Compound  System  Theory  Remark  Result
otherwise H-terminated Ge(110)  band of the Ge-H stretch of GeH bonded to three Ge (2 modes per cell) at the reacting site before the step H2S(g) → SH* + H* (at two bonded surface atoms (bare Ge and bare Ge)), in-plane cell area of 1.4 nm²  rev-vdW-DF2  -  intensity-weighted centroid of the harmonic frequencies 1937 cm⁻¹
m-zirconia  titanium-for-zirconium substitution adjacent to interstitial oxygen, charge +2, C1 symmetry, local vibrational mode: the only one  HSE06 at r2SCAN's lattice  its lab check passed, but had no case like this  harmonic frequency 957 cm⁻¹
gaseous InCl2Br⁺  doublet, cation of: bromodichloroindium  ωB97X-D3(BJ)  -  harmonic wavenumber of normal mode 1 of 6 in order of increasing frequency 54 cm⁻¹; harmonic wavenumber of normal mode 2 of 6 in order of increasing frequency 81 cm⁻¹; harmonic wavenumber of normal mode 3 of 6 in order of increasing frequency 143 cm⁻¹; harmonic wavenumber of normal mode 4 of 6 in order of increasing frequency 187 cm⁻¹; harmonic wavenumber of normal mode 5 of 6 in order of increasing frequency 357 cm⁻¹; harmonic wavenumber of normal mode 6 of 6 in order of increasing frequency 472 cm⁻¹
gaseous GaH2F⁺  doublet, rearranged, cation of: fluorodihydridogallium  ωB97X-D3(BJ)  -  harmonic wavenumber of normal mode 1 of 6 in order of increasing frequency 196 cm⁻¹; harmonic wavenumber of normal mode 2 of 6 in order of increasing frequency 232 cm⁻¹; harmonic wavenumber of normal mode 3 of 6 in order of increasing frequency 333 cm⁻¹; harmonic wavenumber of normal mode 4 of 6 in order of increasing frequency 382 cm⁻¹; harmonic wavenumber of normal mode 5 of 6 in order of increasing frequency 1644 cm⁻¹; harmonic wavenumber of normal mode 6 of 6 in order of increasing frequency 3928 cm⁻¹
otherwise H-covered Si(001)-2×1  band of the symmetric Si-H stretch of SiH3 bonded to Ge (one mode per cell) at the reacting site after the step SiH3Cl(g) → SiH3* + Cl* (at neighbouring atoms of two dimers in one row (bare Ge and bare Ge)), 2.4 nm² cell  rev-vdW-DF2  the product may have lower forms  harmonic vibrational frequency 2134 cm⁻¹
OH-terminated amorphous SiO₂ (4.1 OH nm⁻²)  gain peak (mostly the antisymmetric C-H stretch of CH3 bonded to N; the higher in wavenumber of 2 such) in the infrared difference spectrum (after less before, reacting groups only, field normal to the surface, 20 cm-1 line width) of the step O-H* + O-Hf(NEtMe)3* → (O)2Hf(NEtMe)2* + HNEtMe (earlier: Hf(NEtMe)4 binds at O-H and loses NEtMe as HNEtMe), in-plane cell area of 1.5 nm²  r2SCAN+rVV10  such values missed their lab check in r2SCAN+rVV10; one small patch, and a learned potential made the glass; the product may have lower forms  harmonic vibrational frequency 3033 cm⁻¹
gaseous SiHF  name: fluorosilylene  ωB97X-D3(BJ)  -  harmonic wavenumber of normal mode 1 of 3 in order of increasing frequency 849 cm⁻¹; harmonic wavenumber of normal mode 2 of 3 in order of increasing frequency 882 cm⁻¹; harmonic wavenumber of normal mode 3 of 3 in order of increasing frequency 2012 cm⁻¹
gallium nitride (GaN)  interstitial nitrogen adjacent to interstitial nitrogen, charge +2, Cs symmetry, local vibrational mode: the 2nd highest of 8 found about its light atoms, shared by the defect's N and N  PBEsol at r2SCAN's lattice  the defect has a further local mode, which wasn't calculated  harmonic frequency 1295 cm⁻¹